Compound & System & Method & Remark & Result \\
\hline
SiCl$_{3}$N(C(CH$_{3}$)(NCH$_{3}$))(CH$_{3}$)(ads) → Me-amd(ads) + SiCl$_{3}$(ads) on NiSi(010) with Ni/Si termination (axes b < a < c) & Me-amd: N,N'-dimethylacetamidinate & r2SCAN+rVV10//rev-vdW-DF2 & not checked against measurements; a lower, chelated state may have been missed & ΔE$_{r}$ (each adsorbed species calculated separately) -1.22 eV \\
bare TiN(100) & surface N atom (bonded to 5 Ti, and to Ti of the adsorbate; 0.1 Å above the adsorbate-free surface's top heavy atom) beside the adsorbed product of the step TiCl4 → TiCl3* + Cl*, coverage 0.86 per nm² & r2SCAN on r2SCAN+rVV10 geometries & not fully relaxed in its magnetic state; the product may have lower forms & atoms-in-molecules (AIM) charge on N in the ground state -1.84 e; N Bader charge (core-hole state, incl. hole charge) -1.54 e \\
bare monoclinic HfO2(001) & surface Hf atom (bonded to 6 O; 0.9 Å below the adsorbate-free surface's top heavy atom) beside reacted SiF4 (split into F3Si (on Hf and O) and F (on Hf)), coverage 0.95 per nm² & HSE06 ΔSCF on r2SCAN+rVV10 geometries & its lab check passed, but had no case like this; the surface is metastable, as it has a lower form; its calibration, in a metal, may not carry over; other products may be lower; less sure for a transition metal in a compound & Hf 4f7/2 core-level binding energy (CLBE, from the surface's pre-adsorption vacuum level, aligned to one measured peak) 22.12 eV \\
amorphous multicomponent oxide with In, Ga and Zn cations in a mole ratio of 1:3:2 & H atom (of a hydroxyl; nearest O at 0.973 and 2.22 Å; its O has Ga at 1.98 Å (which has 3 O), Ga at 2.14 Å (5 O), In at 2.26 Å (5 O)) at interstitial H (charge -1; as a hydroxyl; nearest metals Ga at 2.4 Å, Ga at 2.7 Å, Ga at 2.7 Å, Zn at 2.7 Å and Zn at 2.7 Å) & HSE06 on r2SCAN geometries & such values missed their lab check, which had only other elements; a learned potential made the glass; metals trap two of the electrons, and in HSE06 such forms are almost never as stable as charge +1; includes a lasting rearrangement of the glass & ²H quadrupole coupling constant C_Q 0.275 MHz; η (EFG) 0.03 \\
zincblende gallium(III) arsenide & As antisite on the Ga site adjacent to Zn substituting for Ga (As$_\text{Ga}$–Zn$_\text{Ga}$), in its lowest form at each charge & DD-r2SCAN & - & lowest eigenvalue of the elastic dipole tensor in charge state 0 (positive for lattice expansion) 1.7 eV; intermediate principal elastic dipole component, charge 0 (sign convention: positive = expansive) 3.5 eV; largest eigenvalue of the defect force-dipole tensor at charge 0 (positive when the defect expands the lattice) 3.8 eV \\
amorphous In-Ga-Zn oxide (In:Ga:Zn = 2:3:1) & O atom (of a hydroxyl; neighbours Ga at 1.88 Å (which has 4 O), In at 2.22 Å (5 O); H at 0.978 Å; 0.98 Å from the defect) at interstitial H (charge +1; as a hydroxyl; nearest metals Ga at 2.3 Å, Zn at 2.5 Å, In at 2.6 Å, Ga at 3.0 Å and In at 3.2 Å) & r2SCAN with a full core hole & such values missed their lab check; a learned potential made the glass & chemical shift of the O K absorption edge onset vs. the same atom with the defect absent 1.84 eV; E$_{centroid}$(with defect) − E$_{centroid}$(without defect) for the same atom's O K-edge absorption 0.42 eV \\
hexagonal GaN (P63mc) with Cl substituting for 6.25% of the N atoms (2.7×10²¹ cm⁻³) & periodic array of neutral dopants, at the undoped r2SCAN lattice, no spin-orbit coupling & DFT-r2SCAN & not checked against measurements; the structure may be peculiar to so small a cell; its carriers are neither clearly free nor bound; the conduction band edge is ill-defined & E(lowest split CBM level, doped) − E$_{CBM}$(undoped) -0.910 eV; spectral weight (split conduction band edge, lowest level) 43 %; shift of the second-lowest split CBM level upon doping 0.518 eV; spectral weight of the first excited sublevel of the split conduction band minimum (CBM) 52 % \\
near-surface diffusion of atomic O into the Ru(10-10) slab & the most weakly bound atom of an adsorbed layer of 14.4 O atoms/nm² (10 per cell), with the others left on the surface, from its most stable site up to 2.15 Å deep to that 2.15 to 4.3 Å deep & r2SCAN+rVV10 + harmonic transition-state theory on rescaled rev-vdW-DF2 geometries and vibrations & not checked against measurements & base-10 logarithm of the rate constant in s⁻¹ at 200 °C -11.5; base-10 logarithm of the rate constant in s⁻¹ at 300 °C -7.2; base-10 logarithm of the rate constant in s⁻¹ at 400 °C -4.2 \\
substitutional fluorine impurity (F_O) in amorphous In-Ga-Zn-O of composition In:Ga:Zn = 10:1:1 & at an O site originally bonded to Zn at 2.03 Å, In at 2.13 Å, In at 2.16 Å, In at 2.37 Å, Fermi level at the conduction band minimum, against ½F2 and ½O2 & HSE06 (relaxed in HSE06) & a learned potential made the glass; not checked against measurements; one site in one model; includes a lasting rearrangement of the glass & defect formation energy E^f[X^q] for q = +1 -1.46 eV \\
beta-trisilicon tetranitride & Ge substituting for Si adjacent to P substituting for Si (Ge$_\text{Si}$–P$_\text{Si}$), net spin 1 μB at charge 0 and 0 μB at charge -1, in a metastable form at charge 0 & HISS & one charge is never the lowest (negative U); it has rearranged away from the named sites; such values missed their lab check & reorganization energy in charge state 0, from the optimized geometry of charge state -1 2.08 eV; reorganization energy in charge state -1, from the optimized geometry of charge state 0 3.29 eV \\
OH-terminated anatase TiO$_{2}$(001) with 4.7 terminal OH groups per nm² & reaction O-H* + SiH(NMe2)3 → O-SiH(NMe2)2* + HNMe2 (first ligand exchange), 1.28 nm² cell & rev-vdW-DF2//r2SCAN+rVV10 & r2SCAN+rVV10 missed its lab check on barriers; a barrierless path may exist; a higher saddle may lie on the way; a lower path may exist; the saddle covers only a later part of the step; the saddle covers only part of the step & reverse activation energy from the adsorbed products 0.40 eV \\
B4 zinc(II) oxide & P substituting for O (P$_\text{O}$) & DFT-HSE06 & - & off-center displacement of P (charge state +5) 1.80 Å; off-center displacement of P (charge state +3) 2.30 Å \\
clean Si(111)-2×2 with adatoms & reaction Si4H10(g) → Si2H5* + Si2H5* (dissociative adsorption; Si2H5 goes to the Si rest atom and Si2H5 to the Si adatom) at an adatom and the nearest rest atom (bare Si and bare Si), 1.54 nm² cell & r2SCAN+rVV10 & this method missed its lab check on barriers & activation energy from the adsorbed state 0.33 eV; ΔE$_{TS}$ with reactants at infinite separation as reference -0.18 eV; reverse activation energy 2.21 eV; maximum uphill energy along the reaction pathway, from any state to any later one 0.33 eV \\
gaseous PO2Br & name: bromodioxophosphorus & binary-encounter-Bethe (BEB) theory on G0W0 levels//ωB97X-D3(BJ) & not checked against measurements & ⟨σ$_{ion}$ v⟩ for Maxwellian electrons at kT_e = 2 eV 9.2e-17 m³/s; ⟨σ$_{ion}$ v⟩ for Maxwellian electrons at kT_e = 3 eV 1.1e-15 m³/s; ⟨σ$_{ion}$ v⟩ for Maxwellian electrons at kT_e = 5 eV 8.9e-15 m³/s; ⟨σ$_{ion}$ v⟩ for Maxwellian electrons at kT_e = 10 eV 5.4e-14 m³/s \\
hydrogenated amorphous carbon (a-C:H, 36 at.% H, C$_{96}$H$_{54}$ cell) & reaction C=C + HBr → C(Br)-CH of one molecule with one C=C bond, at one 1.35 Å bond picked for a low transition state, with the attacked C bonded to 1 H and 2 C, and the double bond's other C to 1 H and 2 C at angles of 118° and 125° to the bond & r2SCAN+rVV10 & the glass is a bond-switching model; the highest of 2 saddles & ΔE$_{ZPE}$ at the TS (vs. free gas + empty glass) 0.16 eV \\
AlN(10-10) (clean surface) & reaction C3H8(g) → CH(CH3)2* + H* (dissociative adsorption; CH(CH3)2 goes to the Al atom and H to the N atom) at two top atoms that face each other across a trough (bare Al and bare N), 1.23 nm² cell & transition-state theory on r2SCAN+rVV10 & this method missed its lab check on barriers & log10 of the gas-surface reaction rate per available site (s⁻¹) at a reactant partial pressure of 1 Torr and 1100 °C 2.4; log10 of the gas-surface reaction rate per available site (s⁻¹) at a reactant partial pressure of 1 Torr and 1350 °C 2.5; log10 of the gas-surface reaction rate per available site (s⁻¹) at a reactant partial pressure of 1 Torr and 1600 °C 2.6; base-10 logarithm of the forward reaction rate constant (s⁻¹) from the adsorbed complex at 1100 °C 10.4; base-10 logarithm of the forward reaction rate constant (s⁻¹) from the adsorbed complex at 1350 °C 10.7; base-10 logarithm of the forward reaction rate constant (s⁻¹) from the adsorbed complex at 1600 °C 10.9 \\